Computed values

SrIrPdGe2 (space group I-4m2) | r2SCAN | formation energy per atom: -0.7 eV per atom
Sr$_2$SbAs$_2$ (space group P4/mbm) | r2SCAN+rVV10 | formation energy per atom: -1.0 eV per atom
CaZn$_6$Ge$_2$ (space group P4/mmm) | r2SCAN | formation energy per atom: -0.2 eV per atom
Sr$_3$Ag$_4$Ge$_4$ (space group Immm) | r2SCAN | formation energy per atom: -0.4 eV per atom
CsPb$_2$GaCl$_8$ (space group P$\bar{1}$) | r2SCAN+rVV10 | formation energy per atom: -1.6 eV per atom
Cs$_2$YThS$_4$ (space group P2/m) | r2SCAN+rVV10 | formation energy per atom: -2.1 eV per atom
LaGa2Bi (space group P4/mmm) | r2SCAN+rVV10 | formation energy per atom: -0.5 eV per atom
Ti$_3$NiPt$_2$GaAl$_2$ (space group Amm2) | r2SCAN | formation energy per atom: -0.8 eV per atom
KPu$_4$Cl$_{12}$ (space group Im$\bar{3}$) | r2SCAN+rVV10 | formation energy per atom: -2.4 eV per atom
ScHf$_2$Zn$_9$ (space group R$\bar{3}$m) | r2SCAN | formation energy per atom: -0.3 eV per atom
K$_3$Mg$_2$F$_7$ (space group I4/mmm) | r2SCAN | formation energy per atom: -3.5 eV per atom
Ti$_2$WGa$_2$ (space group P4/mbm) | r2SCAN | formation energy per atom: -0.3 eV per atom
Ca$_6$TiO$_8$ (space group Fm$\bar{3}$m) | r2SCAN | formation energy per atom: -3.3 eV per atom
Mg$_2$IrZn (space group Cmcm) | r2SCAN | formation energy per atom: -0.4 eV per atom
NaBaNpBr$_6$ (space group P$\bar{3}$1c) | r2SCAN+U | formation energy per atom: -2.1 eV per atom
BaSr2Al2Sn2 (space group Immm) | r2SCAN | formation energy per atom: -0.6 eV per atom